clean (100) surface of copper, Cl atom (bonded to 4 Cu of the surface) of reacted MoO2Cl2 (split into ClMoO2 (on Cu) and Cl (on Cu)), adsorption density 0.99 nm⁻² by r2SCAN+rVV10 (remark: other products may be lower) → shortest Cl–Cu bond length to the surface 2.41 Å, longest Cl–Cu bond length to the surface 2.45 Å, height h above the top non-H atom of the adsorbate-free slab 1.7 Å